CrTiHf4 [Amm2]
functional: HSE
calculated VBM–CBM gap: 0.00 eV